DFT results

Al$_{4}$Ce$_{2}$GaSi (space group Amm2, no. 38) / MS0 / formation energy from the elements -0.42 eV atom⁻¹